Computed values

Rh_4 cluster on the clean α-MoO3(010) surface, most stable cluster geometry obtained, surface reaction not included / r2SCAN+rVV10 (remark: this method missed its lab check; an atom lies within the surface; includes a change of depth between the clusters) / ΔE of fission into supported clusters of size 2 and 2: 0.67 eV